At the HSE06 hybrid DFT level, Mn₂SrBa₂O₈ (R3̄m) (+0.75% biaxial strain in the (0001) plane) shows a highest spin moment of any atom of 1.622 Bohr magnetons, a strain energy of 0.677 meV/atom and an average of the two in-plane principal stresses (tension taken as positive) of 0.949 GPa.
According to BEEF-vdW, MnBi₂CuO₆ (C2/m) (remark: not the ground state) has a highest spin moment of any atom of 2.797 Bohr magnetons.